First-principles data

## IrAgNi2Al4 in I4mm
DFT-PBEsol results
bulk modulus: 166 GPa

## simple cubic BiBaO₃
DFT-r2SCAN results
bulk modulus: 122 GPa
measured: BiBaO3 (C2/m): bulk modulus 157 GPa (high-pressure X-ray diffraction)

## tetragonal FeNb₈ in I4/mmm
MACE-MPA-0 (machine-learned potential) results
bulk modulus: 186 GPa

## Pd5Al in Pmmn
PET-OMAD-S (machine-learned potential) results
bulk modulus: 182 GPa

## Ag10Au2AlIn3 in Pmmm
MACE-MPA-0 (machine-learned potential) results
bulk modulus: 80 GPa

## hexagonal Zr₆GeSb₂ in P-62m, P-62m atomic arrangement with 42% mixed pairs
PET-MAD-S 1.6 (machine-learned potential) results
bulk modulus: 115 GPa

## rhombohedral Ga₂In₅N₇ in R3m
SG4 results
bulk modulus: 144 GPa

## rhombohedral AlPt in R-3m
DFT-PBEsol results
bulk modulus: 192 GPa

## AlTi4W5 in P4/mmm
DFT-HSE06 results
bulk modulus: 193 GPa

## Heusler Co2FeIn in Fm-3m
DFT-r2SCAN results
bulk modulus: 162 GPa

## orthorhombic PtTbC₂ in Amm2
SevenNet-0 (machine-learned potential) results
bulk modulus: 144 GPa

## cubic AlCoIrTi in F-43m
DFT-PBEsol results
bulk modulus: 219 GPa

## orthorhombic Zn₄CdS₂Se₃ in Imm2
Stillinger-Weber (force field) results
bulk modulus: 72 GPa

## monoclinic Cu₂Co in P2₁/m
EAM (force field) results
remark: not the ground state
bulk modulus: 127 GPa

## Hf3CoBi in P21/m
PET-OMat-S (machine-learned potential) results
bulk modulus: 74 GPa

## hexagonal CrNb₃ in P6₃/mmc
DFT-PBEsol results
bulk modulus: 194 GPa

## orthorhombic BiAu₃ in Pmmn
DFT-r2SCAN results
bulk modulus: 94 GPa

## hexagonal AlCoPt in P-62m
DFT-r2SCAN results
bulk modulus: 175 GPa

## tetragonal SnInSb in I4mm
DFT-r2SCAN results
bulk modulus: 28 GPa

## monoclinic CoAl₇MoTa₂ in Cm
DFT-PBEsol results
bulk modulus: 149 GPa

## orthorhombic ZnHg₅Se₅Te in Pmm2
SevenNet-l3i5 (machine-learned potential) results
bulk modulus: 43 GPa

## cubic PdSi in Pm-3m
HISS results
bulk modulus: 172 GPa

## tetragonal AlPt₅Ge in P4/mmm
DFT-r2SCAN results
bulk modulus: 222 GPa

## rock-salt SrO
MACE-MPA-0 (machine-learned potential) results
bulk modulus: 86 GPa
measured: bulk modulus 91.2 GPa (adiabatic)